ordered Ga0.8Al0.2Sb (I-4) / PET-OMAD-S (machine-learned potential) / bulk modulus: 49 GPa
TiPtSi (F-43m) / r²SCAN / bulk modulus: 180 GPa
ordered InI0.5Br0.5 (P-1) / PET-OMat-S+D3(BJ) (machine-learned potential) / bulk modulus: 14 GPa
ScInSSe (R3m) / r²SCAN / bulk modulus: 33 GPa
ordered PbS0.8Se0.2 (I4/mmm) / PBEsol / bulk modulus: 59 GPa
gallium phosphide (Cmc2_1) / r²SCAN / bulk modulus: 88 GPa; vs expt.: GaP (zincblende, F-43m): bulk modulus = 88.2 GPa (ultrasonic)
AuCuGa2O4 (P-6m2) / HSE06 / bulk modulus: 174 GPa
Sc5AlN6 (P2/m) / r²SCAN / bulk modulus: 218 GPa
Mg4Sc3Ag (Im-3m) / PBEsol / bulk modulus: 53 GPa
La2Ni2AlSi (P4mm) / PBEsol / bulk modulus: 64 GPa
Pt4Pd6LiAu (I4/mmm) / MACE-MPA-0 (machine-learned potential) / bulk modulus: 160 GPa
MgPtCuIn (F-43m) / optPBE-vdW / bulk modulus: 105 GPa
Zr2NiAs4 (P-4m2) / PBEsol / bulk modulus: 133 GPa
FeCo2Pt6Ni3 (C2/m) / EAM (force field) / bulk modulus: 220 GPa
WPd2 (Immm) / r²SCAN / bulk modulus: 262 GPa
ZnPtAs (F-43m) / HSE06 / bulk modulus: 131 GPa
KCd2BO3BrCl (R3) / PBEsol / bulk modulus: 23 GPa
HfZrAl (P6_3/mmc) / HSE06 / bulk modulus: 113 GPa
Ca2IrCdC (P4/mmm) / PET-OMat-S (machine-learned potential) / bulk modulus: 74 GPa
Cs2ZnPbCl6 (Fm-3m) / PET-MAD-S 1.6 (machine-learned potential) / bulk modulus: 32 GPa
Cs2Ag2HfS4 (C222) / PBEsol / bulk modulus: 27 GPa
ordered Sn0.75Si0.25O2 (P3) / rigid-ion Morse (force field) / bulk modulus: 50 GPa
NbCu (P4/mmm) / LDA / bulk modulus: 194 GPa
ScTiMo4 (F-43m) / PBEsol / bulk modulus: 190 GPa